Computed values

Sr₂CaIn₂As₄ (space group No. 12) by hybrid DFT (HSE06) => calculated band gap 0.7 eV